DFT results

Within r2SCAN+rVV10, a film of cubic Pt(110) on cubic SiGe(110) (remark: this method failed a lab check: work of separation) is found to have an interfacial work of separation of 5.07 J m-2.
The (01-12) surface of Mg3MoO6 (R-3) was studied in DFT-r2SCAN, where its depth of the valence band maximum below the vacuum level in semilocal DFT equals 6.18 eV and its E_vac − E_CBM (semilocal DFT) equals 3.37 eV.
Within r2SCAN+rVV10 with HSE06 band edges, Pnma PtGe(001) on P21/m In6S7(100) (remark: this method failed a lab check: a barrier's change between two metals on one substrate) is found to have an Ec − EF at the interface of 0.318 eV and an EF − Ev at the interface of 0.387 eV.
Within DFT-r2SCAN, ZrCu2Al5 (I4/mmm) is found to have a mass per unit volume of 4.88 g/cc, a signed distance to the hull of all other phases (positive above) of 19 meV atom⁻¹, a cohesive energy (E_coh) of 4.30 eV atom⁻¹ and an electronic density of states at the Fermi level N(EF) of 0.24 per eV per atom.
Within r2SCAN+rVV10 with HSE06 band edges, rhombohedral RbLuO2(0001) deposited on hexagonal MoSe2(0001) is found to have a barrier height for holes going from RbLuO2 to MoSe2 of 0.411 eV and a barrier height for electrons going from MoSe2 to RbLuO2 of 4.18 eV.
amorphous Hf0.8Al0.2O1.16N0.5 on GaN was studied in dielectric-dependent PBE0 (remark: a learned potential made the glass), where its computed Eg of the dielectric equals 4.32 eV.
rhombohedral InSe(0001) deposited on tetragonal ZrGeO4(001) was studied in r2SCAN+rVV10 with HSE06 band edges, where its barrier height for holes going from InSe to ZrGeO4 equals 3.09 eV and its barrier height for electrons going from ZrGeO4 to InSe equals -1.61 eV.
the Mo(110)/ThO2(111) interface was studied in r2SCAN+rVV10, where its interfacial separation equals 1.71 Å.